DFT results

Crystal  Symmetry  Case  Theory  Remark  Surface energy σ [J m-2]
GaInV6(210)  No. 200  -  r²SCAN  -  2.10
CrCs8FN9O5(110)  No. 1  nonmagnetic calculation  r2SCAN+rVV10  perhaps lowered by a distortion  0.30
Cs10Pb5Rb2S4Sn3Ti(11-1)  No. 2  -  r2SCAN+rVV10  perhaps lowered by a distortion  0.24
AgAlO2(102)  No. 122  -  r²SCAN  -  1.46
WRe3  P42/mmc  (102) surface  r²SCAN  -  3.29
CdGe3Li2(01-11)  No. 156  -  r²SCAN  -  0.47
AlPS4(012)  No. 23  -  r2SCAN+rVV10  -  0.13
GeLa2MgO6(10-11)  No. 146  -  r2SCAN+U  may be polar  1.63
Al2B6Cr4NiTc2(101)  No. 65  nonmagnetic calculation  GGA-PBEsol  -  2.64
NbCrSn4  F222  (011) surface  GGA-PBEsol  -  1.07
BCa10Cr6O26(001)  No. 2  -  r²SCAN  perhaps lowered by a distortion  0.58
Mg2O12Zr5(10-4)  No. 2  -  r²SCAN  -  1.15